r2SCAN+rVV10 run on t-ZrO2 (101) slab in vacuum (P42/nmc, 5 cation layers), indexed on a 3.6 × 3.6 × 5.2 Å cell, at -1.5% biaxial strain, bare (remark: the same calculation in HSE06 missed its lab check; the k-mesh can miss a band edge) finished: ionisation energy (from the bulk band edge, mean of both faces) = 7.68 eV
one-shot HSE06 on r2SCAN+rVV10 orbitals and geometries run on a free-standing (011) film of 3 cation layers cut from antipolar orthorhombic (Pbca) HfO2, indexed on a 10.0 × 5.2 × 5.0 Å cell, bare (remark: not checked against measurements; the film left that phase as it relaxed, and what it became depends on the search; the k-mesh can miss a band edge) finished: ionisation energy (mean of both faces) = 7.91 eV, electron affinity (mean of both faces) = 2.43 eV, theoretical band gap (counting any surface states) = 5.48 eV